Simulation summary

[PBEsol] NiPt3S4 (space group Fmmm): energy of mixing ΔE_mix (reference states: PtS and NiS, both in space group P42/mmc) = 10.87 meV per atom